First-principles data

HSE06 hybrid DFT run on AlN, pair made of Al-site Ti and Al-site Y, charge -1, spin 1, about Cs symmetry, nucleus: Al with 4 N at 1.85 to 1.92 Å, 2.87 Å from the atom with the most spin, mean of 2 alike finished: quadrupole coupling constant C_Q(²⁷Al) = 1.87 MHz, electric field gradient asymmetry parameter = 0.36, spin-up minus spin-down electron count in the atom's Voronoi cell = 0.020 electrons, PAW-sphere s spin population of the atom = 0.001 electrons, d contribution to the site's PAW-sphere spin magnetisation = 0.004 electrons
r²SCAN on HSE06 geometries run on α-Al2O3 in R-3c, No. 167, Al-site Na, charge +1, spin 3/2, about C3 symmetry, nucleus: Al with 6 O at 1.78 to 2.03 Å, 1.96 Å from the atom with the most spin, mean of 3 alike (remark: the ground state is unsure) finished: quadrupole coupling constant C_Q(²⁷Al) = 4.67 MHz, spin-up minus spin-down electron count in the atom's Voronoi cell = -0.006 electrons